First-principles data

Crystal; Case; Method; Remark; ⁶⁹Ga isotropic hyperfine coupling [MHz]; Dipolar hyperfine coupling T(⁶⁹Ga) (A∥ = A_iso + 2T) [MHz]
GaN; Mn(Ga)–Cd(Ga) pair, charge 0, spin 3/2, about Cs symmetry, nucleus: Ga with 4 N at 1.94 to 1.97 Å, 3.17 Å from the atom with the most spin, mean of 2 alike; DD-PBE0 on HSE06 geometries; the isotropic part lacks core polarization; 13.1; 0.81